Simulation summary

## RuZn₃ in contact with α-Ga₂O₃(0001)
r2SCAN with HSE06 band edges results
remark: this method failed its lab check
electron Schottky barrier: 1.04 eV
hole Schottky barrier: 3.58 eV

## AlGaAs₂(100) (P-4m2) [zincblende (110)] grown on SiO₂(100) (P4₁2₁2)
r2SCAN+rVV10 with HSE06 band edges results
valence-band edge of AlGaAs₂ above that of SiO₂: 2.84 eV
conduction-band edge of AlGaAs₂ above that of SiO₂: -2.97 eV

## Cd3La on amorphous Al2O3
r²SCAN results
remark: a learned potential made the glass
work function of the separated electrode: 2.732 eV
unrelaxed work of separation: 1.972 J/m²

## amorphous Si₀.₉Y₀.₁O₁.₉₅/4H-SiC interface
r2SCAN with hybrid band edges results
remark: a learned potential made the glass
valence-band edge of 4H-SiC above that of Si₀.₉Y₀.₁O₁.₉₅: 2.754 eV

## Cr₃Ga in contact with AlN(0001)
r²SCAN results
interfacial energy: 2.66 J/m²

## Fd-3m Mg2GeO4(111) on Pbcn CaNb2O6(100)
r2SCAN+rVV10 results
ideal work of separation: 2.60 J/m²
shortest interatomic distance across the interface: 2.00 Å
interface dipole Δ: 3.15 eV

## Ta₂N(10-10) (P-31m) contact to CsCuO(100) (Cmcm)
r2SCAN+rVV10 with HSE06 band edges results
remark: this method failed a lab check: a barrier's change between two metals on one substrate
electron Schottky barrier: 0.53 eV
hole Schottky barrier: 1.66 eV

## film of PtAl(100) (P2₁3) on PbSe(100) (Fm-3m)
r2SCAN+rVV10 results
remark: this method failed a lab check: work of separation
ideal work of separation: 0.99 J/m²

## In₀.₈₁₂₅Al₀.₁₈₇₅As₀.₇₅Sb₀.₂₅/GaSb heterojunction (substrate: GaSb(001))
HSE06 + spin-orbit coupling results
conduction-band edge of GaSb above that of In₀.₈₁₂₅Al₀.₁₈₇₅As₀.₇₅Sb₀.₂₅: 0.613 eV
valence-band edge of In₀.₈₁₂₅Al₀.₁₈₇₅As₀.₇₅Sb₀.₂₅ above that of GaSb: -0.457 eV
calculated band gap Eg of In₀.₈₁₂₅Al₀.₁₈₇₅As₀.₇₅Sb₀.₂₅: 0.434 eV
calculated band gap Eg of GaSb: 0.589 eV

## 1L-SnS contacted by ZrSiS
r2SCAN+rVV10 with HSE06 band edges results
remark: this method failed a lab check: a barrier's change between two contacts, against spectra
electron Schottky barrier: 1.608 eV
hole Schottky barrier: 0.529 eV

## Sb₂S₃(100) (Pnma) grown on CuGaTe₂(103) (I-42d)
r2SCAN+rVV10 with HSE06 band edges results
valence-band edge of Sb₂S₃ above that of CuGaTe₂: -1.14 eV
conduction-band edge of Sb₂S₃ above that of CuGaTe₂: -0.55 eV

## MoS₂/GaS van der Waals heterostructure
r2SCAN+rVV10 with HSE06 band edges results
remark: this method failed a lab check: barrier for holes
valence-band edge of GaS above that of MoS₂: -0.578 eV

## ErAu in contact with SiGe(110)
r2SCAN with HSE06 band edges results
remark: this method failed its lab check; 4f levels left out
electron Schottky barrier: 0.62 eV
hole Schottky barrier: 0.41 eV

## crystalline Rh₃Hf/amorphous Al₂O₃, with 7 interfacial O atoms per nm²
r²SCAN results
remark: a learned potential made the glass
work function of the separated electrode: 4.975 eV
unrelaxed work of separation: 3.171 J/m²

## NiAs in contact with c-BN(110)
r2SCAN with HSE06 band edges results
remark: this method failed its lab check
electron Schottky barrier: 2.76 eV
hole Schottky barrier: 3.02 eV

## film of LaCd(111) (Pm-3m) on Li₂CN₂(101) (I4/mmm)
r2SCAN+rVV10 results
remark: this method failed a lab check: work of separation
ideal work of separation: 0.73 J/m²